Computed values

We ran HSE06 band edges on the r2SCAN+rVV10 line-up on a metal-ferroelectric-metal stack of (111)-oriented Pca2_1 Hf0.5Zr0.5O2 and Rh(111) electrodes at zero bias (6 cation planes thick, ordered alloy, fcc Rh strained to fit the film, abrupt single-domain model, polarization counted from cubic fluorite, with 1/2 N added for each outermost cation at its top interface, polarized toward the top interface) (remark: this method missed its lab check) and found that its electron Schottky barrier height with polarization pointing away from the interface is 2.54 eV, its n-type Schottky barrier with polarisation pointing towards the interface is 2.77 eV, its p-type Schottky barrier with polarisation pointing away from the interface is 3.22 eV and its p-type SBH (polarization into the interface) is 2.99 eV.
When the recoil ejection of F from the surface of fluorinated (-111) surface of monoclinic ZrO2 with 18.0 fluorine atoms per square nanometer (individual trajectory of fluorine recoiling perpendicularly outward from 0.86 Å below the slab's highest atom, initial kinetic energy 8.146 eV, 2 F–Zr bonds to the surface, 0 K, 1.33 nm² cell) is calculated with r2SCAN molecular dynamics, the normal translational energy En of F at time 6.07 fs is 6.93 eV, the normal translational energy En of F at time 12.95 fs is 4.96 eV, the normal translational energy En of F at time 19.68 fs is 3.60 eV, the normal translational energy En of F at time 29.31 fs is 2.41 eV, the normal translational energy En of F at time 40.81 fs is 1.76 eV and the normal translational energy En of F at time 53.88 fs is 1.42 eV.
When a substitutional silver dopant next to hydrogen in an interstitial position (Ag(Si)–H(i)) in silicon-I (charge 0, spin 1, about C3v symmetry, nucleus: Si with 4 Si at 2.34 to 2.36 Å, 3.71 Å from the atom with the most spin, mean of 9 alike) is calculated with DFT-HSE06 (remark: not fully relaxed; the isotropic part lacks core polarization), the weakest principal silicon-29 hyperfine coupling is -7.47 MHz, the intermediate-magnitude principal value of the ²⁹Si hyperfine tensor is -7.77 MHz and the ²⁹Si principal hyperfine coupling constant of largest magnitude is -13.5 MHz.
When an N atom (in H6NSi2; bonded to 2 Si, and to Ti of the surface) of the adsorbed product of the step SiH3(NSi2H6) → SiH3* + NSi2H6* on bare TiN(100) (coverage 0.86 per nm²) is calculated with PBEsol ΔSCF on r2SCAN+rVV10 geometries (remark: its lab check passed, but had no case like this; the program warned about the relaxation's electronic state; the product may have lower forms), the BE(N 1s) relative to the Fermi edge with single-line experimental calibration is 397.80 eV and the ΔEB(N 1s) relative to the substrate line is 0.37 eV.
We ran r2SCAN ΔSCF on an O atom (neighbours Zn at 2.00 Å (which has 4 O), Zn at 2.01 Å (4 O), In at 2.14 Å (6 O), In at 2.34 Å (6 O)) in amorphous In-Ga-Zn-O (In:Ga:Zn = 5:1:6) (no defects, quench #6) (remark: not checked against measurements; a learned potential made the glass) and found that its XPS chemical shift ΔEb of the O 1s level relative to its mean in the defect-free film is -0.04 eV.
We ran r2SCAN + T-matrix and Boltzmann transport on a vanadium-on-indium substitution in indium gallium zinc oxide [R3m, #160] (ordered model, q = +1, S = 1/2, without phonon-carrier scattering, n_def = 1×10²⁰ cm⁻³) (remark: this method missed its lab check on dopants that give free carriers; leaves out scattering by the defect's spin or reorientation; the change in the bonds probably reaches beyond the atoms calculated; the real, disordered material conducts heat much less well) and found that its average phonon-defect scattering rate at 0.5 THz due to the mass difference only is 0.0049 ns⁻¹, its average phonon-defect scattering rate at 1 THz due to the mass difference only is 0.074 ns⁻¹, its average phonon-defect scattering rate at 1.5 THz due to the mass difference only is 0.38 ns⁻¹, its average phonon-defect scattering rate at 2 THz due to the mass difference only is 0.84 ns⁻¹, its average phonon-defect scattering rate at 3 THz due to the mass difference only is 12 ns⁻¹ and its average phonon-defect scattering rate at 4 THz due to the mass difference only is 15 ns⁻¹.
We ran DFT-HSE06 on a nickel-on-germanium substitution (NiGe) in rutile germania (charge -2, spin 1, about D2h symmetry, nucleus: Ni with 6 O at 1.99 to 2.01 Å, part of the defect and with the most spin) and found that its net unpaired spin inside the atomic Voronoi polyhedron is 1.735 electrons, its PAW-sphere s spin population of the atom is 0.003 electrons, its l = 1 component of the spin population in the atom's PAW sphere is 0.001 electrons and its d-projected spin magnetization within the atom's PAW sphere is 1.724 electrons.
We ran DD-PBE0 on HSE06 geometries on a cadmium-on-gallium substitution (CdGa) in hexagonal gallium(III) nitride (charge 0, spin 1/2, about Cs symmetry, nucleus: Ga with 4 N at 1.93 to 1.94 Å, 1.94 Å from the atom with the most spin, mean of 2 alike) and found that its ⁶⁹Ga quadrupole coupling constant is 10.8 MHz and its net unpaired spin inside the atomic Voronoi polyhedron is -0.005 electrons.
We ran LAK on r2SCAN geometries on an O atom (bonded to 3 Ga at 1.86 to 1.95 Å) (the lower in coupling of 2 such) in amorphous-phase Ga2O3 (no defects, quench #6) (remark: such values missed their lab check; a learned potential made the glass) and found that its ¹⁷O quadrupolar coupling constant C_Q is 5.69 MHz.
When one S atom on isolated single-layer h-BN with a tetravacancy (N + 3 nearest neighbours) whose 6 rim atoms are O-substituted is calculated with transition-state theory on RPBE-D3(0) on r2SCAN+rVV10 geometries (remark: not checked against measurements; a lower path may be missing; the atom probably desorbs more easily than it passes; rough, by a factor of ten or more; no tunnelling), the log10 k (k in s⁻¹) for crossing the sheet's penetration barrier at 25 °C, starting from the landing site is -11.0 and the log10 k (k in s⁻¹) for crossing the sheet's penetration barrier at 400 °C, starting from the landing site is 1.2.
When Ga-site-doped GaSb (F-43m) with 2.7×10²⁰ Ge atoms per cm³ (1.56% of that sublattice) (periodically arranged neutral impurities, cell dimensions from r2SCAN+rVV10 for the undoped crystal, no spin-orbit interaction) is calculated with TASK on r2SCAN geometries (remark: not checked against measurements), the ratio of free-electron concentration to dopant concentration is 1.
We ran HSE06 on r2SCAN geometries on an In atom (bonded to 5 O; 3.82 Å from the defect) at interstitial H (charge +1; as a hydroxyl; nearest metals In at 2.6 Å, In at 2.7 Å, In at 2.8 Å, In at 2.9 Å and In at 3.1 Å) in amorphous In-Zn-O with In:Zn = 5:1 (remark: such values missed their lab check, which had only other elements; a learned potential made the glass) and found that its quadrupole coupling constant C_Q of ¹¹⁵In is -189 MHz.
When HfSiO4/Si(001) interface with a nearby oxygen vacancy (0.8 Å past interface 1, in the a-HfSiO4 film covering the top (001) face of Si, site's bonded neighbours: 2 Si) is calculated with HISS (remark: one site in one model; shallow levels aren't counted; a nearby site is lower; a lower state of another sort isn't counted), the most stable charge state over the full Si bandgap is 0.00 e.
When the decomposition of surface-bound CH3N to surface-bound CH3 and nitrogen adatom on Pt(111) is calculated with harmonic transition-state theory on rev-vdW-DF2 (remark: this method missed its lab check on barriers), the log10 of the forward rate coefficient in s⁻¹ at 200 °C is -4.7, the log10 of the forward rate coefficient in s⁻¹ at 300 °C is -1.5, the log10 of the forward rate coefficient in s⁻¹ at 400 °C is 0.7 and the log10 of the reverse rate constant in s⁻¹ at 300 °C, per site at unit coverages is 0.5.
We ran TASK on r2SCAN geometries on P-site-doped AlP (F-43m) with 3.8×10²⁰ C atoms per cm³ (1.56% of that sublattice) (neutral dopants on a regular lattice, r2SCAN cell of the dopant-free crystal, SOC off) (remark: not checked against measurements) and found that its EV − EF (undoped host with the same number of holes in jellium) is 0.082 eV.
When the etch step (*N)2(*NH)SiCl + Cl2(g) → (*N)(*NH)SiCl2 + *NCl (Cl2 breaking the Si-N back bond (to *N)) on β-Si3N4(0001) with NH2 and NH coverages of 6.0 and 6.0 nm⁻² (simulation cell of 1.50 nm²) is calculated with HSE06-D3(BJ)//r2SCAN+rVV10 with a ωB97M-V cluster correction (remark: r2SCAN+rVV10 missed its lab check on barriers; a lower path may exist), the E_act (adsorbed reactants → TS) is 3.57 eV, the relative TS energy (separated reactants = 0) is 3.08 eV, the reverse barrier from an intermediate is 0.99 eV and the overall barrier height (largest energy of any state relative to any preceding state) is 3.57 eV.